First-principles data

Q: What does HSE06+D3(BJ) give for an O vacancy with added 2 H near the interface of amorphous Al2O3 on SnO(001) (1.1 Å into the amorphous Al2O3 from interface 1) (remark: one site in one model; shallow levels aren't counted)?
A: The charge state stable throughout the band gap of SnO is 0.00 e.